First-principles data

## monoclinic Pd<sub>4</sub>CuIn (110) surface [C2/m], 10.4 Å thin film
PBEsol results
surface formation energy: 1.79 J/m2

## orthorhombic VO<sub>2</sub> (110) surface [Cmcm], 9.3 Å thin film
WC results
remark: doubtful: it includes the strain energy of another functional's geometry
surface formation energy: 1.21 J/m2

## rhombohedral TaW<sub>2</sub>Mo<sub>2</sub> (0001) surface [R-3m], 13.7 Å thin film
vdW-DF-cx results
remark: doubtful: it includes the strain energy of another functional's geometry
surface formation energy: 3.66 J/m2

## orthorhombic ordered Mg<sub>0.5</sub>Zn<sub>0.5</sub>O (100) surface [Pna2<sub>1</sub>], 8.5 Å thin film
r2SCAN results
surface formation energy: 1.30 J/m2